Compound & Case & Method & Remark & Harmonic wavenumber of the band's lowest mode [cm-1] & Harmonic wavenumber of the band's highest mode [cm-1] & Harmonic wavenumber (as seen by a field normal to the surface) [cm-1] & Harmonic wavenumber (as seen by a field parallel to the surface) [cm-1] \\
\hline
clean Si(001)-2×1 & band of the antisymmetric Si-Cl stretch of Cl bonded to Si (2 modes per cell) at the reacting site after the step SiHCl3(g) → SiCl3* + H* (at the two atoms of one dimer (bare Si and bare Si)), 2.4 nm² cell & r²SCAN+rVV10 & the product may have lower forms & 552 & 580 & 580 & 560 \\